Calculated properties

We ran RPBE ΔSCF on r2SCAN+rVV10 geometries on a C atom (bonded to 3 H and N; one of 2 alike) of intact adsorbed SiMe3(NMe2) on clean (010) face of orthorhombic NiSi (Pnma, shortest axis b) (at a coverage of 0.89/nm²) (remark: its lab check passed, but had no case like this; the thin slab distorts; the surface is metastable, as it has a lower form) and found that its BE(C 1s) relative to the Fermi edge with single-line experimental calibration is 285.89 eV.

We ran PBEsol ΔSCF on r2SCAN+rVV10 geometries on a C atom (in CH3; bonded to 3 H, and to Si of the surface) of reacted AlHMe2 (split into CH3Al (on Co and Si), H (on Co and Si) and CH3 (on Si)) on Si-terminated bare CoSi2(111) surface (outermost trilayer Si-Co-Si) (at a coverage of 0.91/nm²) (remark: its lab check passed, but had no case like this; other products may be lower) and found that its BE(C 1s) relative to the Fermi edge with single-line experimental calibration is 283.34 eV.